Crystal, System, Theory, Remark, Transition level above valence band of monoclinic HfO2 (+1/-1) [eV]
an O vacancy with added H near the interface of monoclinic HfO2(001) on amorphous SiO2, 0.5 Å into the monoclinic HfO2 from interface 2, TASK, one site in one model; the same calculation in HSE06 missed its lab check, 3.97